DFT results

RPBE//rev-vdW-DF2 predicts that HCHO* → HCO* + H* on Ru(0001) with 2.9 trimethylenemethane units per nm² preadsorbed (1.02 nm² cell, tmm: trimethylenemethane) (remark: the reactant is unbound in this method, so this means little) has an Ea from the adsorbed reactant of 0.21 eV.

rev-vdW-DF2//r2SCAN+rVV10 predicts that the etch step I(g) → I (on its neighbour Ge), with the surface's Ge-Ge parted (the first reaction of I• near the Ge-Ge back bond of (*Ge)GeI3; once the site has reacted with 2 HI) on Ge(111) covered by 1 ML H (one per top Ge atom) (1.25 nm² cell) (remark: not checked against measurements; its electronic state is in doubt; without the halogen atom's spin-orbit coupling) has a reaction energy referenced to the separated reactants of -1.55 eV.

DD-PBE0 on HSE06 geometries gives the complex formed by Zr at the Si position and S at the O position (Zr_Si–S_O) in quartz (silica) (space group P3221) (charge -1, spin 1/2, about C1 symmetry, nucleus: Si with 4 O at 1.60 to 1.62 Å, 5.05 Å from the atom with the most spin) (remark: the isotropic part lacks core polarization) a Si-29 contact hyperfine constant of -8.02 MHz and an anisotropic ²⁹Si hyperfine constant b (A∥ = a + 2b) of -0.46 MHz.

HSE06 on r2SCAN+rVV10 geometries gives zinc blende AlN with B on 8.33% of the cation sites and Gd on 8.33% of the cation sites (stress-free, one quasi-random Al40B4Gd4N48 cell) (remark: this method missed its lab check; 4f levels left out) a calculated E_gap (counting any defect levels) of 3.93 eV.

r2SCAN predicts that diffusion of the pair of substitutional Sn and a vacancy on Al sites along the (211) twin boundary in θ-CuAl2 (remark: not checked against measurements) has an E_segr vs the same defect in bulk CuAl2 (<0 = bound) of -0.77 eV.

HSE06-D3(BJ)//r2SCAN+rVV10 gives the etch step PF3(g) → F (on 1 In) + PF2 (on 1 P) (PF3 breaking its P-F bond) on bare InP(110) (1.47 nm² cell) (remark: not checked against measurements; the saddle may be that of another motion) an Ea from the adsorbed state of 0.56 eV, an ETS relative to the separated reactants of 0.05 eV, a reverse barrier of 0.22 eV and an overall barrier (largest rise from any state to a later one) of 0.56 eV.

BEEF-vdW + harmonic transition-state theory on rescaled rev-vdW-DF2 geometries and vibrations gives N migration toward the surface in a ferromagnetic Ni(111) slab (the most weakly bound atom of an adsorbed layer of 4.2 N atoms/nm² (2 per cell), with the others left on the surface, from its most stable site 2.15 to 4.3 Å deep to that up to 2.15 Å deep) (remark: not checked against measurements) a log₁₀ rate constant (s⁻¹) at 200 °C of -3.8, a log₁₀ rate constant (s⁻¹) at 300 °C of -0.9 and a log₁₀ rate constant (s⁻¹) at 400 °C of 1.2.

PBEsol on HSE06 geometries gives the complex formed by Y at the Zr position and F at the O position (Y_Zr–F_O) in monoclinic zirconium dioxide (charge +1, spin 1/2, on the O site with 3 Zr at a mean 2.09 Å, about C1 symmetry, nucleus: Zr with 7 O at 2.07 to 2.19 Å, 2.16 Å from the atom with the most spin) (remark: the isotropic part is numerically unsure by about 3 MHz; the isotropic part lacks core polarization) an a_iso(⁹¹Zr) of 7.94 MHz.

r2SCAN+rVV10 on rev-vdW-DF2 geometries predicts that an ordered monolayer of the thiol C6H5F9S (R-SH → RS* + H*, R = 1H,1H,2H,2H-perfluorohexyl, H* on a surface anion) on uncoated GaN(10-10) substrate (2.03 molecules per nm², 1 per cell) (remark: not checked against measurements) has an average reaction energy per adsorbate (uncoated surface and gas as reference, negative = favourable) of -3.50 eV.

LDA on r2SCAN+rVV10 geometries gives the 6-cation-layer free-standing (10-10) slab of hexagonal wurtzite ZnO (P63mc) (2×1 cell, bare, doped with 2 N for O and 1 O vacancy per 34 Å² cell, dopants in the middle layers) (remark: not checked against measurements; unsure, as the film's gap is nearly or fully closed in r2SCAN+rVV10) an energy to dissolve nitrogen, consuming NH3 and producing H2O of 2.833 eV per N and an absolute difference in vacuum-level step between the doped and undoped films of 0.86 eV.

rev-vdW-DF2 gives AlH(CH3)2 on Al/Sc-terminated Al3Sc(111) with preadsorbed acac (2.5 nm⁻²) (2.03 nm² cell, acac: acetylacetonate) (remark: this method missed its lab check on clean surfaces) an adsorption energy (negative values indicate binding) of -1.37 eV.

PBEsol gives the band of the wag of AsH2 bonded to Ge (mixed with the bend of GeH bonded to Ge and two Si; rock of AsH2 bonded to Ge; one mode per cell) at the reacting site after the step AsH3(g) → AsH2* + H* (at two bonded surface atoms (bare Ge and bare Ge)) on otherwise H-terminated Si(110) (1.3 nm² cell) (remark: not checked against measurements; the product may have lower forms; rough, from few k-points) an integrated IR absorption intensity per cell, summed over both in-plane polarisations of 150 km/mol.

LAK on r2SCAN geometries gives an O atom (bonded to 1 In, 1 Ga and 2 Zn; 2.61 Å from the defect) at an O vacancy with one H 2.1 Å away (charge -1; as H on metal; the missing O was bonded to 2 Ga and 1 Zn; the metals nearest to the vacant site are Ga at 1.4 Å, Ga at 1.4 Å, Zn at 1.9 Å, Ga at 3.8 Å and In at 3.8 Å) in low-density a-InGaZnO4 model with ρ = 5.24 g·cm⁻³ (remark: such values missed their lab check; a learned potential made the glass; metals trap two of the electrons, and in HSE06 such forms are almost never as stable as charge +1) an electric quadrupole coupling constant C_Q of the O-17 nucleus of 2.31 MHz.

PBEsol predicts that diffusion of the pair of substitutional S and a vacancy on Si sites along the coincidence interface of Si-terminated NiSi2(111) with O-terminated α-quartz SiO2(0001) (matched at 7:4 surface cells, rotated by 19.1°, SiO2 strained by 2.4% and 2.4%) (remark: the same calculation in r2SCAN missed its lab check; an idealized interface; metastable, as the host can rebuild around the defect) has an E_segr vs the same defect in bulk NiSi2 (<0 = bound) of -1.37 eV.

r2SCAN predicts that the complex formed by Hf at the Ga position and Be at the Ga position (Hf_Ga–Be_Ga) in β-gallium(III) oxide (space group C2/m) (charge 0, on the Ga site with 6 O at 1.94 to 2.08 Å and the Ga site with 4 O at 1.84 to 1.87 Å, atom: Hf with 6 O at 1.97 to 2.25 Å, part of the defect) has a QTAIM atomic charge of Hf in the ground state of 2.63 e.

LC-ωPBE-D3(BJ)/SMD//B3LYP-D4 gives the aqueous cleavage of the Si-O bond of Si(OH)2F-OSi(OH)3 (a cluster model of SiO2) by acid hydrolysis with H3O⁺ (no further explicit waters, etchant at 1 mol/L, associative path) (remark: this method missed its lab check; with so few waters the barrier may be far off) a ΔG‡ at 25 °C (maximum rise in G from the reactants or any prior minimum) of 97.2 kJ/mol and a log10 of the per-bond transition state theory rate in s⁻¹ at 25 °C in 1 M etchant of -4.2.